Crystal	System	Method	Remark	Energy required to fully detach neutral F without re-optimisation of any atomic positions [eV]
monoclinic HfO$_{2}$($\bar{1}$11), initially bare, with 0.8 HF per nm² added	recoil ejection of F from the surface, F recoil perpendicular to and away from the surface, site 0.81 Å below the outermost atom, 2 F–Hf surface bonds, cell area 1.31 nm², 0 K	PBEsol on r²SCAN geometries	not checked against measurements	7.73